Computed values

When gaseous MnCp(CO)(NH3)⁻ (in loosely held pieces, anion of: ammine(carbonyl)(cyclopentadienyl)manganese) is calculated with ωB97M-V//ωB97X-D3(BJ) (remark: spin-contaminated), the ground-state spin multiplicity is 4.
When germanium in place of an niobium atom in amorphous NbN (averaged over the different sites) is calculated with PBEsol on r2SCAN geometries (remark: not checked against measurements; a learned potential made the glass; some hops differ from the host atom's; some hops don't start from their lowest state; sites were chosen for an easy hop of the host's atom), the binding energy to a neighbouring Nb vacancy (positive if they attract) is -0.22 eV.
When Si-O bond breaking by acid hydrolysis (H3O⁺, aqueous) in the Si(OH)3-OSi(OSiH3)3 cluster model of SiO2 (3 additional explicit water molecules, 1 M etchant, associative mechanism) is calculated with ωB97M-V/SMD//B3LYP-D4 (remark: this method missed its lab check; probably too high, as the hydronium must stay beside the bond), the electronic energy of the reactant complex relative to the separated reactants is -42.4 kJ/mol, the electronic energy of the first transition state relative to the separated reactants (Si-O forms and H transfer) is 7.6 kJ/mol, the electronic energy of the intermediate relative to the separated reactants (adduct) is 6.8 kJ/mol, the electronic energy of the second transition state relative to the separated reactants (Si-O breaks and H transfer) is 14.3 kJ/mol and the electronic energy of the product complex relative to the separated reactants is -16.2 kJ/mol.
When an ordered monolayer of the sulfonic acid C6H6O3S (R-SO3H → RSO3* + H*, R = phenyl, H* on a surface anion) on bare hexagonal La2O3(0001) (packing density 2.99 molecules/nm², 2 per supercell) is calculated with r2SCAN+rVV10 on rev-vdW-DF2 geometries (remark: this kind of calculation missed its lab check; such changes were mostly too negative; includes a rearrangement of the surface), the change in work function on coating (the step in the vacuum level, with no band bending) is -1.66 eV.
We ran r2SCAN on HSE06 geometries on the complex formed by a phosphorus substitutional on nitrogen and an iron substitutional on gallium in GaN (charge +1, spin 2, about C3v symmetry, nucleus: N with 1 Fe at 1.91 Å and 3 Ga at 1.96 to 1.98 Å, 1.91 Å from the atom with the most spin, mean of 3 alike) (remark: may be spin-contaminated; in a test radical the isotropic part was over 25% off the all-electron value) and found that its isotropic ¹⁴N hyperfine coupling a is 5.36 MHz and its axial ¹⁴N hyperfine coupling b (A∥ = a + 2b) is 0.89 MHz.
When an O atom (bonded to 1 Ga and 2 Zn; to 1 Ga and 3 Zn without the defect; 2.82 Å from the defect) at an O vacancy (charge 0; the missing O was bonded to 2 Ga and 1 Zn; nearest metals Zn at 1.5 Å, Ga at 1.6 Å, Ga at 1.8 Å, Ga at 3.1 Å and Ga at 3.3 Å) in amorphous Ga-Zn-O with Ga:Zn = 2:1 is calculated with DFT-r2SCAN (remark: such values missed their lab check; a learned potential made the glass), the quadrupole coupling C_Q of ¹⁷O is 4.27 MHz and the field-gradient asymmetry η is 0.03.
When the etch step (*Si)GeCl3 + *Ge-Cl → *Si + *Ge + GeCl4(g) (GeCl4 leaving, with a neighbour's Cl; once the site has reacted with 2 Cl2) on (100)-oriented Si0.5Ge0.5 with a 2×1 surface whose dimer atoms each carry one Cl (at the Ge that starts bonded to Cl at 2.18, Cl at 2.18, Cl at 2.19, Cl at 2.78 and Si at 2.53 Å, whose 2.53 Å bond breaks, 1.22 nm² cell) is calculated with HSE06-D3(BJ)//r2SCAN+rVV10 (remark: includes the strain of a crowded layer; its k-points omit Γ, so the gap may be too wide; may include the relief of strain in an etched pit; one random arrangement of the alloy), the calculated gap of the thin slab with its surface states (after the step, with any gaseous product gone) is 1.08 eV, the highest occupied level of the slab (after the step, with any gaseous product gone, relative to vacuum) is -6.64 eV and the lowest unoccupied level of the slab (after the step, with any gaseous product gone, relative to vacuum) is -5.56 eV.
We ran DFT-HSE06 on an iridium substitutional on germanium in rutile GeO2 (charge +1, spin 1, about D2h symmetry, nucleus: O with 3 Ge at 1.88 to 1.90 Å, 3.92 Å from the atom with the most spin, mean of 8 alike) and found that its principal ¹⁷O hyperfine value (smallest in size) is -0.26 MHz, its principal ¹⁷O hyperfine value (middle in size) is -0.32 MHz, its principal ¹⁷O hyperfine value (largest in size) is -2.09 MHz and its core-polarization part of the isotropic ¹⁷O hyperfine coupling is 0.37 MHz.
When an O atom (bonded to 4 In; 3.45 Å from the defect) at an O vacancy with one H 3.3 Å away (charge -1; as H on metal; the missing O was bonded to 3 In; the metals nearest to the vacant site are In at 1.4 Å, In at 1.9 Å, In at 2.3 Å, In at 3.1 Å and In at 3.8 Å) in am-In2O3 is calculated with DFT-r2SCAN (remark: such values missed their lab check; a learned potential made the glass; metals trap two of the electrons, and in HSE06 such forms are almost never as stable as charge +1), the quadrupole coupling C_Q of ¹⁷O is 3.67 MHz and the field-gradient asymmetry η is 0.60.
We ran r2SCAN ΔSCF on r2SCAN+rVV10 geometries on a C atom (bonded to 2 H, C and Si) of intact adsorbed Si(nPr)(OMe)3 on hydroxylated m-ZrO2(-111) slab with 4.5 bridge-bonded OH per nm² of surface (surface concentration Γ = 0.75 nm⁻²) (remark: not checked against measurements; a bond of the surface opens) and found that its core-level C 1s binding-energy shift (relative to C bonded to 2 H, C and Si in gaseous Si(nPr)(OMe)3) is -0.60 eV, its initial-state part of the C 1s shift (relative to C bonded to 2 H, C and Si in gaseous Si(nPr)(OMe)3) is 0.49 eV and its final-state (screening) part of the C 1s shift (relative to C bonded to 2 H, C and Si in gaseous Si(nPr)(OMe)3) is -1.09 eV.
We ran BEEF-vdW on rev-vdW-DF2 geometries on an ordered monolayer of the alkyne C8H6 (R-C≡CH → RCC* + ½ H2, R = phenyl) on pristine Rh(111) (remark: this kind of calculation missed its lab check) and found that its packing density with the lowest energy per molecule (out of 3.22, 4.02 and 4.6) is 4.02 molecules/nm².
When a Ga atom (bonded to 1 H at 1.65 Å and 3 N at 1.93 to 1.95 Å; bonded to the added H; 0.9 Å into the GaN from the interface at the Ga face (0001) of GaN) at an O vacancy with added H (charge +1; 0.7 Å into the amorphous Al2O3 from the interface at the Ga face (0001) of GaN) in a stack of Al2O3 on (0001)-oriented GaN is calculated with DFT-HSE06 (remark: one small model of the interface; the glass has partly ordered), the intrinsic-atomic-orbital (IAO) charge of Ga (ground state) is 0.74 e.
We ran transition-state theory on PBEsol with r2SCAN+rVV10's prefactor on a single Ti atom adsorbed on the Ir(111) surface at a biaxial tensile strain of 3% (remark: not checked against measurements) and found that its rate per path of hopping in the easiest direction (25 °C) is 79000 s⁻¹, its rate per path of hopping in the easiest direction (100 °C) is 2.7e+06 s⁻¹, its rate per path of hopping in the easiest direction (250 °C) is 1.6e+08 s⁻¹ and its rate per path of hopping in the easiest direction (400 °C) is 1.5e+09 s⁻¹.
We ran HISS on missing oxygen atom in amorphous In-Ta oxide with an In-to-Ta atomic ratio of 5:1 (remark: a learned potential made the glass; not checked against measurements) and found that its standard deviation over sites of the lowest single-hop barrier (charge +2, the vacancy moves) is 0.45 eV.
We ran ωB97X-D3(BJ) on the GeH4 + SiCl4 → GeH3Cl + SiHCl3 ligand-exchange transition state in the gas phase (on the S = 0 spin surface) and found that its Si-H distance (forming bond) is 1.59 Å and its Si-H Mayer bond order (forming bond) is 0.56.
We ran ωB97M-V//ωB97X-D3(BJ) on the gas-phase dissociation W(CO)5(py)⁺ → W(CO)5⁺ + pyridine (py: pyridine) (remark: not checked against measurements; far from the other functionals) and found that its dissociation energy at 0 K is 2.64 eV.
When the complex formed by an oxygen substitutional on nitrogen and a hafnium substitutional on aluminum in AlN (charge state -2) is calculated with DFT-r2SCAN, the Bader charge of N (one atom 3.0 Å from the defect's centre, the lower in value of 2 sorts there) is -2.37 e, the Bader charge of N (mean over 2 atoms 3.0 Å from the defect's centre, the higher in value of 2 sorts there) is -2.27 e, the Bader charge of Al (mean over 3 atoms 3.1 Å from the defect's centre) is 2.40 e, the Bader charge of N (one atom 3.2 Å from the defect's centre) is -2.37 e, the Bader charge of N (one atom 3.4 Å from the defect's centre) is -2.44 e and the Bader charge of N (mean over 2 atoms 3.7 Å from the defect's centre) is -2.42 e.
We ran DFT-HSE06 on the complex formed by an aluminum substitutional on hafnium and an aluminum substitutional on hafnium in baddeleyite-type HfO2 (charge -1, spin 1/2, about C1 symmetry, nucleus: Al with 6 O at 1.87 to 2.03 Å, part of the defect, 1.92 Å from the atom with the most spin) (remark: this charge is never the stable one) and found that its quadrupole coupling eQVzz/h of ²⁷Al is 3.56 MHz, its field-gradient asymmetry η is 0.26, its net spin on the atom (in its Voronoi cell) is -0.007 electrons, its net s spin on the atom (in its PAW sphere) is -0.002 electrons, its net p spin on the atom (in its PAW sphere) is -0.004 electrons and its net d spin on the atom (in its PAW sphere) is -0.001 electrons.
We ran DFT-r2SCAN on the complex formed by tin at a substitutional site and selenium at a substitutional site in Si (spin magnetic moments of 1 and 0 μB in charge states +1 and 0, respectively) (remark: this method missed its lab check) and found that its transition level above valence band (+1/0) is 0.62 eV and its transition level below conduction band (+1/0) is 0.15 eV.
When Ti diffusion along the Σ5 (310)[001] symmetric tilt grain boundary in fcc Al is calculated with DFT-PBEsol (remark: the same calculation in r2SCAN missed its lab check), the energy of the substitutional Ti above the most stable state of Ti there is 0.00 eV, the energy of the pair of substitutional Ti and a vacancy on Al sites above the most stable state of Ti there is 0.72 eV and the energy of the Ti interstitial or interstitialcy above the most stable state of Ti there is 0.34 eV.
When a gain peak (mostly the umbrella of CH3 bonded to three Ru) in the infrared difference spectrum (after less before, reacting groups only, field normal to the surface, 20 cm-1 line width) of the step GaMe3 → GaMe2* + Me* on bare Ru(0001) surface (1.0 nm² surface cell) is calculated with r2SCAN+rVV10 (remark: such values missed their lab check in r2SCAN+rVV10; the product may have lower forms), the harmonic wavenumber is 1183 cm-1.
We ran DFT-r2SCAN on an O atom (bonded to 2 Ga and 1 Zn at 1.83 to 1.95 Å) (the lower in coupling of 2 such) in amorphous Ga-Zn oxide (Ga:Zn = 1:1) (defect-free, quenched sample 3) (remark: such values missed their lab check; a learned potential made the glass) and found that its quadrupole coupling C_Q of ¹⁷O is 4.00 MHz and its field-gradient asymmetry η is 0.56.
When an intermediate structure in the gas-phase conversion of W(CO)5 and PH3 into WH(PH2)(CO)5 by oxidative addition (total spin 0, having both the existing and the new bonds) is calculated with ωB97X-D3(BJ), the P-H distance (bond that the reaction breaks) is 1.50 Å, the P-H Mayer bond order (bond that the reaction breaks) is 0.69, the W-P distance (bond that the reaction forms) is 2.72 Å, the W-P Mayer bond order (bond that the reaction forms) is 0.41, the W-H distance (bond that the reaction forms) is 1.95 Å and the W-H Mayer bond order (bond that the reaction forms) is 0.24.
When SiC (F-43m, No. 216) (isotropic in-plane tensile strain, (111) orientation, out-of-plane lattice spacing optimized) is calculated with DFT-r2SCAN, the strain energy (at 12% biaxial strain) is 427.9 meV/atom, the strain energy (at 14% biaxial strain) is 553.7 meV/atom, the strain energy (at 16% biaxial strain) is 687.4 meV/atom, the strain energy (at 18% biaxial strain) is 826.7 meV/atom, the strain energy (at 20% biaxial strain) is 969.7 meV/atom and the strain energy (at 22% biaxial strain) is 1114.9 meV/atom.